Calculated properties

Within PBEsol, the ScBSe$_{3}$ (100) surface [I-4m2] (7.2 Å thick film) is found to have a work function of 5.60 eV.
the InGaNSb (11-20) surface [R3m] (5.8 Å thick film) was studied in PBEsol (remark: doubtful), where its work function equals 4.68 eV.